According to r2SCAN on HSE06 geometries, a pair made of Be on the Al site and Ge on the Al site in aluminium nitride (AlN) (charge +1, spin 1/2, about C1 symmetry, nucleus: Al with 4 N at 1.86 to 1.90 Å, 1.88 Å from the atom with the most spin) (remark: the isotropic part lacks core polarization) has a ²⁷Al isotropic hyperfine coupling constant of -28.4 MHz and a ²⁷Al dipolar hyperfine coupling b (A$_{∥}$ = a$_{iso}$ + 2b) of 0.88 MHz.